* Ba2AgCu3As4 (P-4m2, tetragonal), neutral As-on-Cu antisite (5-fold site), 30-atom simulation cell: r²SCAN average DOS within approximately ±0.4 eV of the Fermi level 0.326 states/eV per atom
* MgSc2Al9 (P4/mmm), neutral Al-on-Mg antisite, 48-atom cell: GGA-PBEsol average DOS within approximately ±0.4 eV of the Fermi level 0.394 states/eV per atom